Formula; Space group; Theory; Result
AlMoTi4; P4/mmm, No. 123; r2SCAN meta-GGA; "D_calc 5.317 g/cm³; average nearest-neighbor distance ⟨d_NN⟩ 2.748 angstrom; a 3.187 angstrom; lattice parameter c 9.667 angstrom; mean bond length between the Ti site and its 14 nearest neighbours 2.958 angstrom"
GaBaSi; Pmmm, No. 47; r2SCAN+SOC; D(E) averaged from about 0.2 eV below to about 0.2 eV above E_F 0.407 states/eV per atom